DFT results

Q: What does HSE give for delafossite CuScO2 [No. 166]?
A: The K_0 is 147 GPa.